HSE06+D3 run on Hf2Zr2TiSe10 (Cm), two-dimensional (2D) nanosheet, 2 monolayers finished: electron affinity (EA) = 5.1 eV
v2-sregTM run on Y2O3, thin (001)-oriented layer, slab thickness of about 13 Å finished: electron affinity (EA) = 1.6 eV
WC run on (010) InCdBr3 surface (Pnma), 8.1 Å thick film finished: electron affinity (EA) = 3.1 eV
DFT-r2SCAN run on (010) Ba2CaUO6 surface (P21/c), 12.2 Å thick film finished: electron affinity (EA) = 3.3 eV
BLYP+D3 run on LiLa2O3H (Immm), (010) surface, 3.7 Å film finished: electron affinity (EA) = 0.5 eV
vdW-DF-cx run on Bi2STeI2, bromine dopant on an iodine site (site 2 of 2) in a sheet, site fraction 1/12 (remark: doubtful) finished: electron affinity (EA) = 4.8 eV
DFT (LDA) run on (010) Si3Ge2Sn surface (Cm), slab thickness 4.0 Å, H-passivated finished: electron affinity (EA) = 3.0 eV
DFT-HSE06 run on (110) Cs2CrF6 surface (Fm-3m), 9.4 Å thick film finished: electron affinity (EA) = 5.7 eV
DFT-PBEsol run on (11-20) YCuSe2 surface (P3m1), 4.0 Å thick film finished: electron affinity (EA) = 3.3 eV
HSE12 run on BeHg4Te5, thin (010)-oriented layer, ca. 9 Å thick, in the ordered crystal's own setting, outermost Te sites occupied by S finished: electron affinity (EA) = 4.4 eV
optB86b-vdW run on Th2S2SeH2, arsenic dopant on a selenium site in a sheet, site fraction 1/4 finished: electron affinity (EA) = 6.9 eV
DFT-r2SCAN run on (010) cotunnite-type MnF2 surface (Pnma), 10.5 Å thick film (remark: not the ground state) finished: electron affinity (EA) = 3.3 eV
HSE03 run on (11-20) Ga3Al2N2As3 surface (R3m), 7.3 Å thick film finished: electron affinity (EA) = 3.7 eV
DFT (LDA) run on (010) PbSnSSe surface (Cm), 18.8 Å thick film finished: electron affinity (EA) = 4.0 eV
HISS run on (001) ScGaO3 surface (C2/c), 5.3 Å thick film finished: electron affinity (EA) = 2.5 eV
DFT-PBEsol run on Mg3SeTe2 (Cc), (010) surface, 20.0 Å film finished: electron affinity (EA) = 3.5 eV